DFT results

crystal, space group, case, functional, remark, result
ordered Na0.75Li0.25Br, P-43m, -, PET-OMat-S (machine-learned potential), -, ΔH_f -1.64 eV per atom
NaTl-type LiZn, Fd-3m, "Pb substituting for Zn, 1 in 16", DFT (LDA), -, D(E) averaged from about 0.4 eV below to about 0.4 eV above E_F 0.297 states/eV per atom
BaSrZrTiO6, I-4, -, DFT-PBEsol, -, calculated E_g^dir 2.537 eV
NaMnAs, P4/nmm, "neutral As monovacancy (V_{As}), supercell size: 24 atoms", DFT-PBE, -, average outward breathing displacement of the defect's nearest neighbours -0.128 Å; maximum displacement of a host atom from its unrelaxed position 0.138 Å
Y2CoGa8, Cmmm, "Al dopant on a Ga site (Al_{Ga}) (site 3 of 3), substituted fraction x = 1/24", DFT (LDA), -, a-axis lattice constant 5.831 Å; b lattice parameter 5.846 Å; unit cell dimension c 10.83 Å; mean dopant–neighbour distance over the 12 closest atoms 2.918 Å; per-atom volume change ΔV/V_0 0.042 %
Cd4HgSSe4, R3m, "(11-20) surface plane, 8.6 Å thick layer", DFT-PBE, -, EA 4.26 eV
Pt4Tl2P3I3, P3m1, -, PET-OMAD-S (machine-learned potential), -, C44 21.94 GPa
SrCuSb, P63/mmc, "(11-20) surface, 6.7 Å film", DFT-PBE, -, ionization potential 3.82 eV
Na4SnS4, P-421c, "(001) surface plane, 10.4 Å thick layer", DFT-PBE, -, calculated E_g^dir 2.212 eV
MnFe2Co, P3m1, -, DFT-PBEsol, -, lowest optical phonon frequency at Γ (imaginary shown as negative) 155.3 1/cm
YSc, P-6m2, -, DFT-PBEsol, -, a-axis lattice constant 3.445 Å; unit cell dimension c 5.327 Å; density 4.059 g/cm^3; mean distance to the closest neighbouring atom 3.324 Å; shortest interatomic distance d_min 3.324 Å
NiAs2, C2/c, "(001) surface, 7.9 Å film", DFT-PBE, -, E_vac − E_F 4.75 eV
VNiSi, F-43m, -, DFT (LDA), -, net spin moment 0.29 μ_B/atom
ordered Si0.5Ge0.25Sn0.25, R3m, "(11-20) surface plane, hydrogen-terminated film, 8.2 Å thick", DFT-PBE, doubtful: the reference from which the result counts may be unsound, surface energy γ relative to the bulk crystal and gas-phase H2 0.121 J m-2
gamma-MoC, P-6m2, "neutral N interstitial defect (N_{i}), supercell size: 36 atoms", DFT (r2SCAN), -, D(E) averaged from about 0.4 eV below to about 0.4 eV above E_F 0.208 states/eV per atom
Ti3CN2, Immm, "(001) surface, 9.0 Å film", MACE-MPA-0 (machine-learned potential), -, surface energy γ 2.72 J m-2
TaWS4, P-6m2, "I dopant on a S site (I_{S}) (next to 3 Ta), substituted fraction x = 1/16", DFT (r2SCAN), doubtful: it includes the strain energy of another functional's geometry, ΔE_sub 0.70 eV
Sn2Sb2Se5, Cm, -, WC, -, atomic volume 28.3 A^3/atom
cubic Rb2S, -, "I dopant on a S site (I_{S}), 6.25% I substitution", B3LYP, "doubtful: the k-mesh, or the interpolation on it, may be too coarse", calculated largest energy gap near the Fermi level 2.550 eV; calculated electronic gap between occupied and empty levels 0.000 eV; total magnetic moment per cell 0.999 μB; maximum local spin moment 0.006 μB
Ba2FeTaO6, P4/mmm, -, WC, not the ground state, D(E) averaged from about 0.4 eV below to about 0.4 eV above E_F 0.198 states/eV per atom; spin polarization ratio near the Fermi energy -45.32 %; maximum local spin moment 3.367 μB
LaTaO4, C2/m, "(001) surface plane, 14.2 Å thick layer", revPBE, doubtful: it includes the strain energy of another functional's geometry, surface energy γ 0.84 J m-2
CsRbClI, P4mm, -, DFT (r2SCAN), -, a-axis lattice constant 5.067 Å; unit cell dimension c 7.609 Å
hexagonal close-packed Mg, -, "Si on a lattice site (Si_{Mg}), 4.17% Si substitution", DFT-PBEsol, -, a-axis lattice constant 3.146 Å; unit cell dimension c 5.130 Å; mean dopant–neighbour distance over the 12 closest atoms 3.080 Å; per-atom volume change ΔV/V_0 -2.241 %
rock-salt CsF, Fm-3m, "neutral F self-interstitial (F_{i}), supercell size: 32 atoms", DFT-PBEsol, -, total magnetic moment per cell 0.996 μB; maximum local spin moment 0.158 μB